First-principles data

Al$_{45}$In$_{3}$N$_{48}$ doped with oxygen | VASP (PBEsol, Makov-Payne) | (+/−) depth: 0.469 eV | optical ionisation energy: 1.39 eV
Al$_{26}$Ga$_{22}$N$_{48}$ doped with oxygen | VASP (PBEsol, Makov-Payne) | (+/−) depth: -0.273 eV | correlation energy U: 0.633 eV | optical ionisation energy: 0.952 eV
S in Al44Ga4N48 | HSE (32% exact exchange) with Kumagai-Oba charge correction | (+/−) depth: 0.372 eV | correlation energy U: 0.157 eV
Sn defect in Al$_{16}$Ga$_{30}$In$_{2}$N$_{48}$ (+0.6% strain) | VASP (PBEsol, Makov-Payne) | (+/−) depth: -0.692 eV | correlation energy U: 1.46 eV | optical ionisation energy: 0.305 eV
Sn defect in Al$_{22}$Ga$_{26}$N$_{48}$ (−2% strain) | VASP (PBEsol, Makov-Payne) | (+/−) depth: -0.208 eV | correlation energy U: 0.500 eV | optical ionisation energy: 1.06 eV
Sn defect in Al$_{30}$Ga$_{14}$In$_{4}$N$_{48}$ (−1% strain) | VASP (PBEsol, Makov-Payne) | (+/−) depth: -0.290 eV | correlation energy U: 0.661 eV
Sn defect in Al$_{36}$Ga$_{12}$N$_{48}$ (+1.5% strain) | Our DFT code (r2SCAN, Freysoldt) | (+/−) depth: 0.146 eV | correlation energy U: -0.0856 eV | optical ionisation energy: 1.27 eV
Al$_{30}$Ga$_{16}$B$_{2}$N$_{48}$ doped with tin | HSE (32% exact exchange) with Kumagai-Oba charge correction | (+/−) depth: 0.281 eV | correlation energy U: -0.0548 eV | optical ionisation energy: 1.46 eV